DFT-r2SCAN run on Ti5MoN6 in C2/m finished: magnetic moment = 0.00 μB per atom
DFT-HSE06 run on Zr4SrO9 in P4/n, #85 finished: magnetic moment = 0.00 μB per atom